First-principles data

formula  symmetry  case  method  remark  (0/-) charge transition level above the VBM [eV]  (0/-) charge transition level below the CBM [eV]
Zn2Ge2AsP3  C2  As vacancy  r²SCAN with HSE06 band edges  further charges may be stable  0.65  1.14
orthorhombic Y2W3O12  Pbcn  Mg on Y's site  DFT-HSE06  further charges may be stable  0.93  5.22